Calculations on a (010) slab of Mg₃S₂Se (space group Cc, no. 9) (film 18.3 angstroms in thickness) with PBEsol yield a computed smallest direct gap of 2.946 eV. With SevenNet-l3i5 (machine-learned potential), we obtain for a (100) slab of Ba₄LaO₅ (barium lanthanum oxide) (space group I4, no. 79) (film 17.1 angstroms in thickness) a surface energy of 0.2 J/m².